CdBrCl (No. 160)
functional: r2SCAN+rVV10
EFG tensor eigenvalue V_zz for Cl: -4.18 ×10²¹ V/m²
asymmetry parameter η of the Cl EFG tensor: 0.00
magnitude of C_Q(Cl): 8.26 MHz
highest NQR transition frequency for Cl: 4.13 MHz

BaAu2Se2 (No. 141)
functional: r2SCAN+rVV10
EFG tensor eigenvalue V_zz for Ba: 4.43 ×10²¹ V/m²
asymmetry parameter η of the Ba EFG tensor: 0.00
magnitude of C_Q(Ba): 25.3 MHz
highest NQR transition frequency for Ba: 12.6 MHz
EFG tensor eigenvalue V_zz for Se: -21.0 ×10²¹ V/m²
asymmetry parameter η of the Se EFG tensor: 0.03

Zr4AgAuN2 (No. 38)
functional: r2SCAN meta-GGA
EFG tensor eigenvalue V_zz for Ag: 10.5 ×10²¹ V/m²
asymmetry parameter η of the Ag EFG tensor: 0.11

CsAgHg2Cl6 (C2/c)
functional: r2SCAN+rVV10
EFG tensor eigenvalue V_zz for Cs: 4.10 ×10²¹ V/m²
asymmetry parameter η of the Cs EFG tensor: 0.54
magnitude of C_Q(Cs): 0.340 MHz
highest NQR transition frequency for Cs: 0.071 MHz
EFG tensor eigenvalue V_zz for Ag: -15.9 ×10²¹ V/m²
asymmetry parameter η of the Ag EFG tensor: 0.16

CuPdP2O7 (No. 5)
functional: r2SCAN+U
EFG tensor eigenvalue V_zz for Cu: -16.5 ×10²¹ V/m²
asymmetry parameter η of the Cu EFG tensor: 0.02
magnitude of C_Q(Cu): 87.9 MHz
highest NQR transition frequency for Cu: 44.0 MHz
EFG tensor eigenvalue V_zz for P: 5.53 ×10²¹ V/m²
asymmetry parameter η of the P EFG tensor: 0.51

Rb3Ge2TaO8 (No. 164)
functional: r2SCAN meta-GGA
EFG tensor eigenvalue V_zz for Ge: -9.72 ×10²¹ V/m²
asymmetry parameter η of the Ge EFG tensor: 0.00
magnitude of C_Q(Ge): 46.1 MHz
highest NQR transition frequency for Ge: 7.68 MHz
EFG tensor eigenvalue V_zz for Ta: 6.49 ×10²¹ V/m²
asymmetry parameter η of the Ta EFG tensor: 0.00

Na2AcNpO6 (No. 14)
functional: r2SCAN meta-GGA
EFG tensor eigenvalue V_zz for Na: -0.88 ×10²¹ V/m²
asymmetry parameter η of the Na EFG tensor: 0.31
magnitude of C_Q(Na): 2.22 MHz
highest NQR transition frequency for Na: 1.13 MHz
EFG tensor eigenvalue V_zz for Ac: -29.1 ×10²¹ V/m²
asymmetry parameter η of the Ac EFG tensor: 0.70

Ag4Ge2Te5 (No. 166)
functional: r2SCAN+rVV10
EFG tensor eigenvalue V_zz for Ge: 0.38 ×10²¹ V/m²
asymmetry parameter η of the Ge EFG tensor: 0.00
magnitude of C_Q(Ge): 1.79 MHz
highest NQR transition frequency for Ge: 0.299 MHz

PrCoIn5 (No. 123)
functional: r2SCAN meta-GGA
EFG tensor eigenvalue V_zz for Co: -0.15 ×10²¹ V/m²
asymmetry parameter η of the Co EFG tensor: 0.00
magnitude of C_Q(Co): 1.57 MHz
highest NQR transition frequency for Co: 0.336 MHz

C24H28LiN8PrS4 (No. 82)
functional: r2SCAN+rVV10
EFG tensor eigenvalue V_zz for Li: -0.054 ×10²¹ V/m²
asymmetry parameter η of the Li EFG tensor: 0.00
magnitude of C_Q(Li): 0.052 MHz
highest NQR transition frequency for Li: 0.026 MHz
EFG tensor eigenvalue V_zz for S: 19.1 ×10²¹ V/m²
asymmetry parameter η of the S EFG tensor: 0.42

NpOSe (No. 129)
functional: r2SCAN meta-GGA
EFG tensor eigenvalue V_zz for O: 0.51 ×10²¹ V/m²
asymmetry parameter η of the O EFG tensor: 0.45
magnitude of C_Q(O): 0.317 MHz
highest NQR transition frequency for O: 0.092 MHz
EFG tensor eigenvalue V_zz for Se: -5.95 ×10²¹ V/m²
asymmetry parameter η of the Se EFG tensor: 0.01

CaRhSn (No. 62)
functional: r2SCAN meta-GGA
EFG tensor eigenvalue V_zz for Sn: 8.84 ×10²¹ V/m²
asymmetry parameter η of the Sn EFG tensor: 0.79